- Ru (space group P63/mmc), Cu-O pair (Cu on Ru's site and interstitial O), 96-site supercell, 3.10 Å apart, sharing 2 host neighbours, O beside 4 Ru: r2SCAN change in the relaxation volume on pairing 0.0 Å³, largest displacement of a host atom 0.38 Å, Bader charge of Cu 0.05 e, shortest Cu-Ru distance 2.64 Å, displacement of Cu off the lattice site 0.01 Å, Bader charge of O -0.96 e
- nickel monosilicide (space group #62), Pt_Ni-H_i pair, MnP type structure, 96-site supercell, 2.16 Å apart, sharing no host neighbours, H beside 2 Ni: r2SCAN change in the relaxation volume on pairing 0.3 Å³, largest displacement of a host atom 0.15 Å, Bader charge of Pt -1.54 e, shortest Pt-Si distance 2.38 Å, displacement of Pt off the lattice site 0.07 Å, Bader charge of H -0.23 e